Computed values

amorphous SiO2 with 4.1 OH per nm², TiI4 adsorbed on a full inhibitor layer of (dimethylamino)trimethylsilane (bound by SiMe3(NMe2) + H* → SiC3H9* + C2H7N; 2.8 per nm²), less one molecule per cell,, 1.45 nm² cell by transition-state theory on optB88-vdW//r²SCAN+rVV10 (remark: not checked against measurements; one patch of a glass that a learned potential made; the slab has a lower form; with estimated vibrations) -> log10 k<sub>des</sub> (k<sub>des</sub> in s⁻¹) for desorption of the intact molecule at 250 °C 11.3, log10 k<sub>des</sub> (k<sub>des</sub> in s⁻¹) for desorption of the intact molecule at 400 °C 12.7